Simulation summary

formula & space group & system & theory & remark & result \\
\hline
amorphous multicomponent oxide with In, Ga and Zn cations in a mole ratio of 1:1:4 & - & Zn atom (bonded to 4 O; 3.81 Å from the defect) at an O vacancy holding two H (charge +2; as one H on metal and a hydroxyl; the missing O was bonded to 1 In, 1 Ga and 2 Zn; nearest metals Ga at 1.9 Å, Zn at 2.0 Å, In at 2.6 Å, Ga at 3.3 Å and Zn at 3.5 Å) & r²SCAN & not checked against measurements; a learned potential made the glass; the structure isn't a minimum in HSE06; without the cell's charged background, about 0.2 eV higher per unit of positive charge; with the core hole its sign may differ & initial-state Zn 1s binding-energy shift (relative to its element's mean in the defect-free film) -0.01 eV; initial-state Zn 1s binding-energy shift (relative to the same atom without the defect) -0.04 eV \\
adsorbate-free GaN(10-10) & - & ordered monolayer of the carboxylic acid C9H18O2 (R-COOH → RCOO* + H*, R = octyl, H* on a surface anion), 1-molecule cell, 3.04 molecules/nm² & optB88-vdW on rev-vdW-DF2 geometries & this kind of calculation missed its lab check; such changes were mostly too negative & change in work function on coating (the step in the vacuum level, with no band bending) -1.26 eV \\
gaseous FeCpMe(CO)2⁻ & - & doublet, anion of: dicarbonyl(cyclopentadienyl)(methyl)iron & PBE0-D3(BJ)//ωB97X-D3(BJ) & - & electronic energy of the quartet relative to the doublet 0.13 eV \\
Ti segregated to the coincidence interface between Rh(111) and TiN(001) & - & ground-state solute site, one solute per 1.00 nm² of interface, lattice-matched at 16:11 surface cells with a 4.3° twist, TiN strained by 2.4% and -0.8% & r²SCAN & an idealized interface, with no sites tried inside the TiN & shortest Ti-Rh distance from the solute 2.58 Å; Bader charge of the Ti solute 1.56 e; Hirshfeld magnetic moment of the Ti solute 0.00 μB; Voronoi volume of the Ti solute 13.9 Å³ \\
H$_2$S-covered zinc-blende ZnS(110) (one molecule per topmost Zn, degree of dissociation into SH and H equal to 1/3) & - & band of the S-H stretch of hydrogen-bonded SH2 bonded to Zn (the lower in wavenumber of 2 such; one mode per cell) at the reacting site after the step S-H* + SiMe3(NMe2) → S-SiMe3* + HNMe2, lateral cell size 1.2 nm² & rev-vdW-DF2 & the product may have lower forms & mean length of the stretching bonds 1.430 Å \\
a single Cu adatom on Ta(110) with Mn in a quarter of its top layer & - & - & PBEsol & not checked against measurements; a lower route may have been missed; the clean slab's structure differs between functionals; the added element's arrangement is assumed & hopping diffusion barrier in the easiest direction 0.661 eV \\
bare rutile TiO2(110) & - & Si atom (in Cl3Si; bonded to 3 Cl, and to Ti of the surface) of the adsorbed product of the step Si2Cl6 → SiCl3* + SiCl3* (SiCl3 = trichlorosilyl), coverage 0.87 per nm² & HSE06 ΔSCF on r2SCAN+rVV10 geometries & not checked against measurements; the product may have lower forms & core-level Si 2p3/2 binding-energy shift (relative to Si bonded to 3 Cl and Si in gaseous Si2Cl6) -2.12 eV \\
hydroxylated monoclinic HfO$_2$(-111) surface with terminal and bridging OH densities of 2.3 and 2.3 nm⁻², respectively & - & reaction Fe(CO)5 → Fe(CO)4* + CO (neutral ligand's displacement), 1.31 nm² slab cell & transition-state theory on HSE06-D3(BJ)//r2SCAN+rVV10 & not checked against measurements & log10 of the rate constant of crossing the barrier in s⁻¹ (from the adsorbed state, 300 °C) 1.1; log10 of the rate constant of crossing the barrier in s⁻¹ (from the adsorbed state, 400 °C) 2.9 \\
pristine (110) facet of Nb & - & ordered monolayer of the carboxylic acid C7H6O2 (R-COOH → RCOO* + ½ H2, R = phenyl) & rev-vdW-DF2 & not checked against measurements; a small difference, which magnifies errors; at one density or more, a carboxylate has bent over, and binds through its carbon too & reaction energy per added molecule (on going from 3.72 to 4.34 per nm², negative if favourable) -3.4 eV; reaction energy per added molecule (on going from 4.34 to 5.21 per nm², negative if favourable) -1.0 eV \\
hafnon (HfSiO$_4$) & - & defect pair of oxygen-site nitrogen and oxygen-site nitrogen, lowest formation energy configuration for each q & r²SCAN & the pair may not be bound; its two charges lie on unlike sites or axes; not checked against measurements & transition level above valence band (0/-2) 2.52 eV; pressure coefficient of the transition level's height above the valence band (0/-2) 17 meV/GPa; pressure coefficient of the transition level's depth below the conduction band (0/-2) 8 meV/GPa \\
SiO2 on Si(001) (model 3) & - & Si atom (bonded to 3 Si at 2.35 to 2.46 Å; 2.4 Å from the defect's centre; 2.5 Å into the Si from the interface) at a Si vacancy with added 2 H (charge 0; 3.4 Å into the Si from the interface) in a stack & r2SCAN ΔSCF on HSE06 geometries & atoms' shifts narrowly missed their lab check; one small model of the interface; the frozen core made Si's shifts 12% too large in test molecules & core-level Si 2p binding-energy shift (relative to the mean line inside the Si without the defect) -0.06 eV \\
reaction HI* → H* + I* on Ru(0001) precovered with 2.5 acac per nm² & - & 1.59 nm² cell, acac: acetylacetonate & RPBE//rev-vdW-DF2 & the layer rearranges into a higher form than its reference, and a lower one may exist; a lower path, on which other bonds change too, may exist; any barrier to entering the layer is left out; the saddle is mainly another motion than the bond's breaking & energy of the transition state relative to the gas-phase reactant 0.71 eV \\
the reaction Cu(P(CH3)3)Cp(g) + 1/2 HCHO(g) → Cu(s) + CpH(g) + P(CH3)3(g) + 1/2 CO(g) & - & - & ωB97M(2) with measured sublimation enthalpies & the same calculation in ωB97M-V missed its lab check & reaction enthalpy at 298 K 0.28 eV \\
gaseous Fe(CO)2(NO) & - & name: dicarbonyl(nitrosyl)iron & binary-encounter-Bethe (BEB) theory on G0W0 levels//ωB97X-D3(BJ) & not checked against measurements; spin-contaminated & electron-impact ionization rate coefficient (Maxwellian electrons, kT = 2 eV) 5e-16 m³/s; electron-impact ionization rate coefficient (Maxwellian electrons, kT = 3 eV) 3e-15 m³/s; electron-impact ionization rate coefficient (Maxwellian electrons, kT = 5 eV) 1.6e-14 m³/s; electron-impact ionization rate coefficient (Maxwellian electrons, kT = 10 eV) 8.2e-14 m³/s \\
homogeneous gas reaction Zn(C$_2$H$_5$)$_2$ + NH$_2$ → Zn(CH$_3$CH)(C$_2$H$_5$) + NH$_3$ (abstraction route) & - & - & transition-state theory with Eckart tunneling on CCSD(T)//ωB97X-D3(BJ) & this method's rates of abstraction were about tenfold off measurements; its basis overbinds saddles with such heavy atoms, so the barrier is probably too low & log10 of the rate constant in cm³ molecule⁻¹ s⁻¹ (100 °C, high-pressure limit) -15.5; log10 of the rate constant in cm³ molecule⁻¹ s⁻¹ (200 °C, high-pressure limit) -15.0; log10 of the rate constant in cm³ molecule⁻¹ s⁻¹ (300 °C, high-pressure limit) -14.6; log10 of the rate constant in cm³ molecule⁻¹ s⁻¹ (400 °C, high-pressure limit) -14.2 \\
dissociation of Co(CO)$_4$* into Co(CO)$_3$* and CO* on the Si-terminated CoSi$_2$(111) slab precovered by CO at 3.6 per nm² & - & simulation cell of 1.12 nm² in the surface plane & harmonic transition-state theory on rev-vdW-DF2 & this method missed its lab check on clean surfaces' barriers; the barrier may be far too high, as the top wasn't joined to the reactant; no saddle, as the path falls straight to the products; may be too fast, as any rise to the separated fragments isn't counted & log10 of the forward rate constant in s⁻¹ (200 °C) 8.6; log10 of the forward rate constant in s⁻¹ (300 °C) 9.4; log10 of the forward rate constant in s⁻¹ (400 °C) 10.0 \\
WSi$_2$ & I4/mmm & zirconium diffusing by the vacancy mechanism, on the W sublattice, in a pair with one W vacancy & PBEsol on r2SCAN geometries & not checked against measurements; an upper bound; activation energies built on it missed their lab check & migration barrier (within the (001) plane) 6.78 eV; upper bound on the migration barrier (in all three dimensions) 9.63 eV; top of the highest hop in which the guest moves (above the lowest guest-vacancy pair) 4.70 eV \\
amorphous Ga-Zn oxide (Ga:Zn = 1:1) & - & O atom (bonded to 1 Ga and 2 Zn; 2.05 Å from the defect) at interstitial H (charge -1; as a hydroxyl; nearest metals Zn at 2.4 Å, Zn at 2.5 Å, Ga at 2.6 Å, Ga at 2.8 Å and Zn at 3.0 Å) & LAK on r2SCAN geometries & such values missed their lab check; a learned potential made the glass; metals trap two of the electrons; includes a lasting rearrangement of the glass & quadrupole coupling C_Q of ¹⁷O 4.60 MHz \\
TaC & Fm-3m & isolated 0.45 nm thick (100) slab, 2-layer slab at 300 K, current in the [011] direction & PBEsol on rescaled r2SCAN geometries & not checked against measurements & ballistic conductance per width (Fermi level shifted by -0.2 eV) 5.84 G₀/nm; ballistic conductance per width (Fermi level shifted by -0.1 eV) 5.93 G₀/nm; ballistic conductance per width (Fermi level shifted by +0.1 eV) 6.52 G₀/nm; ballistic conductance per width (Fermi level shifted by +0.2 eV) 6.66 G₀/nm \\
PH3 adsorbed on α-cristobalite SiO2(101) with 4.9 OCH3 per nm² & - & coverage 0.61 per nm², intact & r2SCAN+rVV10 & not checked against measurements & adsorption energy (negative if bound) -0.20 eV \\
wurtzite AlN & - & defect pair of aluminum-site boron and a nitrogen vacancy, charge 0, spin 1/2, about Cs symmetry, nucleus: N with 1 B at 1.60 Å and 3 Al at 1.90 to 1.94 Å, 1.6 Å from the atom with the most spin & HSE06 & - & isotropic ¹⁴N hyperfine coupling a 14.1 MHz; axial ¹⁴N hyperfine coupling b (A∥ = a + 2b) 1.80 MHz; quadrupole coupling eQVzz/h of ¹⁴N 1.34 MHz; field-gradient asymmetry η 0.32; net spin on the atom (in its Voronoi cell) 0.045 electrons; net s spin on the atom (in its PAW sphere) 0.004 electrons \\
TaN & P-62m & vanadium diffusing by the vacancy mechanism, on the Ta sublattice, in a pair with one Ta vacancy & r²SCAN & not checked against measurements; may not be converged with the cell's size & solute-vacancy binding energy (positive if they attract) -0.01 eV \\
N$_2$H$_4$ on Rh(100) & - & - & optB88-vdW//rev-vdW-DF2 & the same calculation in rev-vdW-DF2 missed its lab check & adsorption energy (negative if bound) -1.65 eV; formation energy (against NH3(g) and H2(g)) 0.23 eV \\
amorphous InGaZnO$_4$ surface at a coverage of 6.9 OH per nm² & - & adsorbed product of the step O-GaEt2* + H2O → O-GaEt(OH)* + C2H6 (earlier: GaEt3 binds at O-H and loses Et as C2H6), surface coverage 0.86 nm⁻² & r2SCAN on r2SCAN+rVV10 geometries & one small patch, and a learned potential made the glass; the surface is metastable, as it has a lower form; the product may have lower forms & shift of the vacuum level by the adsorbate (relative to the adsorbate-free surface) 0.05 eV \\
tetragonal GeO$_2$ & - & germanium-site scandium & r2SCAN with HSE06 band edges & a further charge may be stable; this method missed its lab check & highest stable charge 0.00 e; lowest stable charge -1 e \\
adsorbed Al(C$_2$H$_5$)$_3$ splitting into adsorbed Al(C$_2$H$_5$)$_2$ and adsorbed C$_2$H$_5$ on the Al-terminated (110) facet of Al$_3$Ti, precovered with 2.9 N(CH$_3$)$_2$ nm⁻² & - & simulation cell of 1.4 nm² in the surface plane & RPBE//rev-vdW-DF2 & it may split as it lands; the reactant is unbound in this method, so this means little & activation barrier from the adsorbed reactant 0.73 eV \\
the reaction MoCl4* → MoCl3* + Cl* on Mo(321) precovered with 5.4 Al per nm² & - & 1.11 nm² cell & rev-vdW-DF2 & - & Mo-Cl distance in the transition state (breaking bond) 2.87 Å; magnitude of the transition state's imaginary frequency (rigid slab) 88 cm-1; net Bader charge on the adsorbate in the transition state -2.23 e; zero-point correction to the forward barrier -0.03 eV \\
protonolysis reaction SiHCl$_2$OCH$_3$(g) + CH$_3$OH(g) → SiCl$_2$(OCH$_3$)$_2$(g) + H$_2$(g) & - & - & PBE0-D3(BJ)//ωB97X-D3(BJ) & the same calculation in ωB97M-V missed its lab check on activation energies & activation enthalpy at 298 K (from separated reactants, singlet path) 107.1 kJ/mol \\
non-polar orthorhombic (Pbcn) HfO2 with La on 3.12% of the cation sites and V on 3.12% of the cation sites & - & stress-free, one quasi-random Hf30LaVO64 cell & r²SCAN & not checked against measurements & calculated band gap (counting any defect levels) 2.45 eV \\
monoclinic Ga$_2$O$_3$ & - & gallium-site mercury, charge +1, spin 1, on the Ga site with 6 O at a mean 2.00 Å, about Cs symmetry, nucleus: O with 3 Ga at 1.89 to 2.13 Å and 1 Hg at 2.14 Å, 2.14 Å from the atom with the most spin & HSE06 & - & net p spin on the atom (in its PAW sphere) 0.241 electrons \\
3C-SiC & - & silicon-site gold, lowest formation energy configuration for each q & HSE06 & the spin is unsure; not checked against measurements & transition level above the valence band top at a hydrostatic volume change of -1.5% (0/-1) 1.683 eV; transition level above the valence band top at a hydrostatic volume change of +1.5% (0/-1) 1.657 eV; transition level above the valence band top at -2% biaxial strain in the (001) plane in the most favourable orientation (0/-1) 1.467 eV; transition level above the valence band top at +2% biaxial strain in the (001) plane in the most favourable orientation (0/-1) 1.419 eV; transition level above the valence band top at -1% strain under uniaxial stress along [110] in the most favourable orientation (0/-1) 1.576 eV \\
reaction intermediate for cleavage of the Al–As bond in Al(OH)$_2$(H$_2$O)-AsH$_2$ (AlAs cluster model) by HBr in aqueous solution & - & 3 further explicit waters, etchant at 1 mol/L, its parts already together, direct path with no adduct; at this point: with the bond whole and no new group other than water on the metal & ωB97M-V/SMD//B3LYP-D4 & - & Al-As Wiberg bond order (bond to the leaving group) 0.33; intrinsic atomic orbital charge on the central Al 1.44 e; intrinsic atomic orbital charge on the leaving As 0.24 e \\